## Pd(100) surface carrying 19.8 adsorbed chlorine atoms per nm², with no termination before adsorption, removal of one surface atom as Pd(g), periodic surface cell, 1.21 nm² in area
r²SCAN+rVV10 results
remark: not checked against measurements; a rebuilt layer, which a real surface needn't reach; an upper bound; its electronic state is in doubt; r2SCAN+rVV10's magnetism here may be an artefact
removal energy at the easiest site found, with any ligands taken from the surface: 4.79 eV

## a shorted capacitor of polar (Pca21) Hf0.5Zr0.5O2 (001) between RuAl(110) electrodes, 8 cation planes thick, ordered alloy, CsCl-type RuAl strained to fit the film, abrupt single-domain model, polarization counted from cubic fluorite, with 1/2 F added for each outermost cation at its top interface, polarized away from the top interface
PBEsol with a finer k-mesh on r²SCAN+rVV10 geometries results
remark: the same calculation in HSE06 missed its lab check
Φn (P pointing away from the interface): 1.34 eV
electron barrier Φe at the interface with positive bound polarization charge: 1.48 eV
hole injection barrier at the electrode from which the polarization points away: 2.70 eV
p-type Schottky barrier with polarisation pointing towards the interface: 2.57 eV